DFT results

r2SCAN+rVV10 gives AlMnY in Imma, #74 a mass per unit volume of 4.74 g/cc, a signed distance to the hull of all other phases (positive above) of -13 meV/atom, an energy of cohesion of 4.23 eV atom⁻¹ and a total density of states (TDOS) at EF of 0.79 per eV per atom.